DFT results

When Ta(N(CH3)2) adsorbed on Al-terminated Al3Ta(110) precovered with 17.2 Al per nm² (1.4 nm² cell) is calculated with rev-vdW-DF2 (remark: the surface itself rearranges; an adsorbed state may be short-lived), the net Bader charge on the adsorbate is -0.36 e, the work function change on adsorption is -0.45 eV and the highest harmonic wavenumber of the adsorbate is 3015 cm-1. When CH3C(CH3)NCHCHN on Al-terminated NiAl(100) is calculated with r²SCAN+rVV10//rev-vdW-DF2 (remark: the same calculation in rev-vdW-DF2 missed its lab check), the formation energy (against CH4(g), NH3(g) and H2(g)) is 3.78 eV. We ran r²SCAN+rVV10 on Zr-doped Sr5Ti4O13 (Ruddlesden-Popper phase, 2 Ti replaced per 2 formula units) (lowest arrangement found, stress-free, space group Cc, the ideal Ruddlesden-Popper cell's axes a ≤ b) (remark: not checked against measurements; the cell is polar, so this may be a frozen ferroelectric's response; includes local shifts around the defects) and found that its ionic polarization from formal charges is 3.6 μC/cm². We ran optB88-vdW//rev-vdW-DF2 on the decomposition of surface-bound CH3CHC to surface-bound CH2CHC and hydrogen adatom on Pt(111) (remark: the same calculation in rev-vdW-DF2 missed its lab check) and found that its activation barrier from the adsorbed reactant is 0.95 eV. We ran PBEsol ΔSCF on r²SCAN+rVV10 geometries on a surface Hf atom (bonded to 6 O, and to N of the adsorbate; 1.9 Å below the adsorbate-free surface's top heavy atom) beside intact adsorbed Hf(NMe2)4 on hydroxylated m-HfO2(-111) with 2.3 terminal OH, 2.3 bridging OH and 2.3 H2O per nm² (adsorbed at an areal density of 0.76/nm²) (remark: its lab check passed, but had no case like this; its calibration, in a metal, may not carry over; at best metastable, as a reacted form is lower; a bond of the surface opens; less sure for a transition metal in a compound) and found that its core-level Hf 4f7/2 binding energy (from the vacuum level of the adsorbate-free surface, calibrated to one measured line) is 20.54 eV. When Si (Fd-3m) with Be on 0.781% of the Si sites (3.9×10²⁰ cm⁻³) (periodic array of neutral dopants, at the undoped r2SCAN lattice, no spin-orbit coupling) is calculated with TASK on r²SCAN geometries (remark: not checked against measurements; the mass is rough, as the band is strongly mixed), the band velocity relative to the undoped band's (corrected for the array's band folding, at the Fermi surface) is 0.91. We ran HSE06 (partly with r²SCAN force constants) + T-matrix and Boltzmann transport on interstitial Al in zinc-blende InAs (space group F-43m) (charge +3, no free-carrier scattering, 1e20 defects/cm³) (remark: the same calculation in r2SCAN missed its lab check on dopants that give free carriers; the defect's scattering is probably a little low) and found that its lattice thermal conductivity at 300 K (free paths limited by boundaries to 20 nm) is 2.36 W/(m K), its lattice thermal conductivity at 300 K (free paths limited by boundaries to 100 nm) is 4.41 W/(m K) and its lattice thermal conductivity at 300 K (free paths limited by boundaries to 1000 nm) is 8.90 W/(m K). We ran RPBE//r²SCAN+rVV10 on the reaction Sb (adatom) + Si (top layer) → Sb (top layer) + Si (adatom) (an adatom's exchange into the top layer) on clean strained Si(001)-(2×1), ε∥ = +1.5% (surface supercell of 2.44 nm²) (remark: not checked against measurements; a bare dimer is flat rather than buckled in some state; on this stretched face a flat dimer may be lower) and found that its reaction energy is 0.28 eV. We ran HSE06 on the tin–nitrogen complex (Sn(In)–N(O)) in ZnGaInO4 (space group P2/m) (ordered cation sublattice, In site [6 O, avg. 2.19 Å] and O site [1 Ga + 3 In, avg. 2.15 Å], net moment 1 μB (charge +1) and 0 μB (charge 0)) (remark: the pair isn't bound at some charges; such barriers missed their lab check, and real ones can be far lower) and found that its classical capture barrier from the configuration-coordinate curves (electron capture at charge +1) is 0.20 eV, its Marcus capture barrier (electron capture at charge +1) is 0.27 eV, its classical capture barrier from the configuration-coordinate curves (hole capture at charge 0) is 0.00 eV and its Marcus capture barrier (hole capture at charge 0) is 0.00 eV. We ran B3LYP-D4/C-PCM on the intermediate in the aqueous cleavage of the Si-H bond of Si(SiH3)2(OH)-H (a cluster model of silicon) by NH2O⁻ (3 further explicit waters, etchant at 1 mol/L, associative path; at this point: adduct) and found that its Si-H distance (bond to the leaving group) is 1.495 Å. When B bound to the C vacancy in VC (space group Fm-3m) (relative to the defect-free crystal, B adjacent to 6 V, B2H6 as B source and H2 as by-product, pure C as reservoir for the removed C) is calculated with PBEsol on rescaled r²SCAN geometries (remark: not checked against measurements; run without spin, though r2SCAN would give the crystal moments), the solution energy (without zero-point energy) is 0.23 eV and the solution energy (with zero-point energy from r2SCAN) is -0.09 eV. We ran r²SCAN+rVV10//rev-vdW-DF2 on bond cleavage in HCOOH* to yield CHOH* and O* on Ir(211) with an acetylacetonate adlayer of 1.6 ligands nm⁻² (1.82 nm² cell, acac: acetylacetonate) (remark: the same calculation in rev-vdW-DF2 missed its lab check on clean surfaces' barriers; the layer has a lower arrangement that the search missed; counts from the reactant's rearranged layer; the top may be too high, as its layer is in a higher form than the reactant's; the search may have missed a lower arrangement of the layer; any barrier to entering the layer is left out) and found that its energy of the transition state relative to the gas-phase reactant is -0.42 eV.